Calculated properties

Compound  Symmetry  Case  Theory  Result
rhombohedral TaNbVC₂  R3m  substitutional boron on the carbon site (next to 3 Ta and 3 V), 1 in 14  PBEsol+DMFT  maximum PM-phase persistent d-shell moment 0.101 Bohr magnetons; maximum instantaneous local moment of a d shell 1.752 Bohr magnetons
orthorhombic Zr₃Co₃ZnHg₂  Amm2  -  PBEsol+DMFT  maximum PM-phase persistent d-shell moment 0.378 Bohr magnetons; maximum instantaneous local moment of a d shell 1.430 Bohr magnetons; mass enhancement factor 1.352